Calculations on B2 MgAg with PBEsol yield a bulk modulus of 72 GPa. Experiment gives it a bulk modulus of 64.8 GPa (beta', single crystal, 350 K, from single-crystal elastic constants).